Q: What does PBEsol give for GaAlSe3 (space group R-3c)?
A: The E_form is -0.52 eV atom⁻¹.